DFT results

Formula; Space group; Method; Result
Sn4Bi2P; R-3m; r2SCAN+rVV10; "average QTAIM charge of Sn 0.36 e; average QTAIM charge of Bi -0.26 e; average QTAIM charge of P -0.93 e"
rhombohedral NaLi2VBr6; No. 146; r2SCAN+U+rVV10; "energy above the hull (EAH) 32 meV atom⁻¹; theoretical density 3.85 g/cm3"